Simulation summary

We ran DFT (PBEsol) on the (001) facet of BaRh<sub>4</sub>Sn<sub>6</sub> intermetallic (space group I-42m) (4.8 Å film) and found that its work function φ is 4.55 eV.